Simulation summary

calcite-type LuBO3 by PET-OMAD-S (machine-learned potential) → B0 110 GPa
Li2CGe (P6_3/mmc) by AM05 → lowest zone-centre optic mode frequency (negative when imaginary) 31.79 1/cm
ordered ZnS0.5Te0.5 (P3m1), -3% (0001) biaxial strain by DFT (PBEsol) → θD from the mean sound velocity 264.6 K
Na2HgO2 (I4/mmm), -1.5% (001) biaxial strain by DFT (PBEsol) → elastic constant C33 172.6 GPa, elastic constant C44 13.49 GPa, ΔE vs. the undeformed cell 2.118 meV atom⁻¹, average in-plane stress (tensile positive) -1.453 GPa, Poisson's ratio (Voigt–Reuss–Hill average) 0.296, aggregate compressional wave velocity VP 3.747 km s⁻¹